Al4N2AsP (space group Cc) was studied in DFT-HSE06 (remark: doubtful: it includes the strain energy of another functional's geometry), where its energy relative to the composition-weighted average of Al2NP and Al2NAs in their Pmn21 forms equals 3.263 meV/atom.